Computed values

DFT (r2SCAN) run on monoclinic ZnSnTa₂O₈ (P2) finished: hole mass in the heaviest direction = 5.27 mₑ, holes' distance to the next band at their edge = 0.25 eV, electrons' least distance to the next band, among the states near their edge = 0.84 eV, holes' least distance to the next band, among the states near their edge = 0.09 eV
r2SCAN+rVV10 run on triclinic AgCdScI₆ (P1) finished: hole mass in the heaviest direction = 3.47 mₑ, holes' distance to the next band at their edge = 0.05 eV, electrons' least distance to the next band, among the states near their edge = 0.17 eV, holes' least distance to the next band, among the states near their edge = 0.01 eV, greatest mass of either carrier in any direction = 6.24 mₑ, greater of the two carriers' density-of-states masses = 3.81 mₑ
DFT (r2SCAN) run on K2ZrO3 (Cmcm) (remark: or more) finished: hole mass in the heaviest direction = 50 mₑ
r2SCAN+rVV10 run on hexagonal KSnAs (P6₃mc) finished: hole mass in the heaviest direction = 1.75 mₑ, holes' distance to the next band at their edge = 0.83 eV, electrons' least distance to the next band, among the states near their edge = 0.56 eV, holes' least distance to the next band, among the states near their edge = 0.69 eV, mean mass of the heavier carrier = 0.41 mₑ, contrast between the electrons' and the holes' directions = 15.7
r2SCAN+rVV10 run on monoclinic LaMgAsI₂ (P2/m) finished: hole mass in the heaviest direction = 36.02 mₑ, holes' distance to the next band at their edge = 0.15 eV, electrons' least distance to the next band, among the states near their edge = 1.14 eV, holes' least distance to the next band, among the states near their edge = 0.05 eV, distance from the electrons' edge to the other spin's = 0.00 eV, distance from the holes' edge to the other spin's = 0.00 eV
r2SCAN+D4 run on orthorhombic CuSiSe₂Br (Pmn2₁) (remark: or more) finished: hole mass in the heaviest direction = 50 mₑ
DFT (r2SCAN) run on tetragonal Cu₂CdSiSe₄ (I4̄) finished: hole mass in the heaviest direction = 1.10 mₑ, holes' distance to the next band at their edge = 0.00 eV, electrons' least distance to the next band, among the states near their edge = 1.23 eV, holes' least distance to the next band, among the states near their edge = 0.00 eV, distance from the electrons' edge to the other spin's = 0.00 eV, distance from the holes' edge to the other spin's = 0.00 eV
DFT (r2SCAN) run on TlSbS2 (R3) finished: hole mass in the heaviest direction = 0.83 mₑ, density-of-states mass of the holes = 2.16 mₑ, holes' distance to the next band at their edge = 0.24 eV, holes' least distance to the next band, among the states near their edge = 0.01 eV, greatest mass of either carrier in any direction = 0.83 mₑ
DFT (r2SCAN) run on tetragonal SrTiO3 (I4/mcm) finished: hole mass in the heaviest direction = 2.38 mₑ, holes' distance to the next band at their edge = 0.00 eV, electrons' least distance to the next band, among the states near their edge = 0.00 eV, holes' least distance to the next band, among the states near their edge = 0.00 eV
r2SCAN+rVV10 run on BaSnS2 (P21/c) finished: hole mass in the heaviest direction = 3.40 mₑ, holes' distance to the next band at their edge = 0.17 eV, electrons' least distance to the next band, among the states near their edge = 0.00 eV, holes' least distance to the next band, among the states near their edge = 0.00 eV
r2SCAN+rVV10 run on tetragonal Ba₂HgTeO₆ (I4/m) finished: hole mass in the heaviest direction = 1.52 mₑ, holes' distance to the next band at their edge = 0.34 eV, least vertical distance from the electrons' band to the next, near its edge = 4.01 eV, holes' least distance to the next band, among the states near their edge = 0.16 eV, distance from the electrons' edge to the other spin's = 0.00 eV, distance from the holes' edge to the other spin's = 0.00 eV
r2SCAN+rVV10 run on MgIn2Te3I2 (P3m1) (remark: or more) finished: hole mass in the heaviest direction = 50 mₑ